Computed values

| compound | case | theory | remark | result |
|---|---|---|---|---|
| gas-phase reaction CoCp(CO) + Si(NH2)4 → CoH(NHSi(NH2)3)Cp(CO) | second reactant: a molecular model of an amino group; surface modeled: silicon nitride | PW6B95-D3(BJ)//ωB97X-D3(BJ) | not checked against measurements | Δ‡H at 298 K (singlet PES, referenced to separated reactants) 101.1 kJ mol⁻¹ |
| protolysis reaction MoCl₄(g) + HN(CH₃)₂(g) → Mo(N(CH₃)₂)Cl₃(g) + HCl(g) | - | ωB97X-D3(BJ) | - | ΔS_act at 298 K and 1 bar (triplet PES, separated reactants as reference) -157.7 J/(mol K); ΔZPE‡ relative to separated reactants (triplet path) -8.8 kJ mol⁻¹ |